Computed values

## magnesium ruthenium hydride Mg2RuH6 in Fm-3m, uniaxially strained by +2% along [111], zero transverse strain
B1WC results
theoretical smallest direct gap: 4.377 eV

## cesium barium lead telluride Cs2BaPb2Te4 in C2/m
HSE06 results
theoretical smallest direct gap: 1.398 eV

## Al5GaPAs2Sb3 in Cm
HSE06 results
theoretical smallest direct gap: 1.366 eV

## beryllium zinc selenide BeZn3Se4 in P-43m
MS-B86bl results
theoretical smallest direct gap: 2.194 eV

## Mg3HgS2Se2 in R3m, cell parameters taken from Cd3HgS2Se2
r2SCAN results
theoretical smallest direct gap: 1.364 eV

## NaC9H7O7 in P-1, uniaxial [001] strain of -0.5%
HSE06 results
theoretical smallest direct gap: 4.488 eV

## zinc tin selenide Zn3SnSe4 in I-42m
LDA results
theoretical smallest direct gap: 1.629 eV

## Cd5Mg3Se6Te2 in R3m
CAM-B3LYP results
theoretical smallest direct gap: 3.422 eV

## hafnium zirconium tin sulfide Hf2ZrSnS8 in P1, under an applied pressure of 1.5 GPa
evGW@r2SCAN results
theoretical smallest direct gap: 1.833 eV

## hafnium titanium oxide Hf3TiO8 in Pm-3m
rSCAN results
theoretical smallest direct gap: 1.967 eV

## BaCrO4 in I41/a
HSE06 results
theoretical smallest direct gap: 3.969 eV
measured: BaCrO4 (Pnma): band gap = 2.63 eV

## zirconium titanium oxide Zr3TiO8 in P-43m, (001) biaxial strain, ε∥ = +2.4%, ε⊥ = 0
DD-r2SCANH results
theoretical smallest direct gap: 5.434 eV

## ScBi2AlGaN5 in Cm
BLYP results
theoretical smallest direct gap: 0.483 eV

## lithium molybdenum telluride Li2MoTe4 in I-42m
rev-vdW-DF2 results
remark: doubtful: the gap is so narrow that the bands may be crossed or inverted
theoretical smallest direct gap: 0.548 eV

## InGaPAs in Cm, +3% uniaxial strain along [001], other dimensions held
r2SCAN results
theoretical smallest direct gap: 0.320 eV

## indium aluminum arsenide In4AlAs5 in Cm, (100) biaxial strain, ε∥ = +1.5%, ε⊥ = 0
HSE06 results
theoretical smallest direct gap: 0.608 eV
energy relative to the unstrained cell: 5.407 meV/atom
mean in-plane stress, positive in tension: 2.081 GPa

## Ga2Al4P3Sb3 in P-4m2, P-4m2 site ordering, fraction of unlike pairs = 22%
PBEsol results
theoretical smallest direct gap: 0.375 eV

## TaNbO5 in Cm, +3% shear strain between [001] and [010]
HSE06 results
theoretical smallest direct gap: 4.523 eV
energy relative to the unstrained cell: 1.144 meV/atom
shear stress: 0.679 GPa

## barium copper bismuth sulfide BaCuBiS3 in P2_1/m, uniaxial [010] strain of +1.5%
TASK results
theoretical smallest direct gap: 1.446 eV

## Al3N2As in R32
HISS results
theoretical smallest direct gap: 3.196 eV

## magnesium cadmium tin antimonide MgCdSn2Sb4 in I-4
HISS results
theoretical smallest direct gap: 0.936 eV
hole mass (harmonic mean over directions): 0.135 m_e

## calcium chromium nitride Ca2CrN3 in P-1
LDA results
theoretical smallest direct gap: 0.734 eV

## lead mercury zinc telluride PbHg2ZnTe4 in R3m
PBEsol0 results
remark: doubtful: differences from other cells or methods may come from unequal k-meshes, smearings or other settings
theoretical smallest direct gap: 1.504 eV

## indium zinc oxide In2Zn2O5 in P-3m1, cell parameters taken from Sc2Zn2O5
HSE06 results
theoretical smallest direct gap: 2.579 eV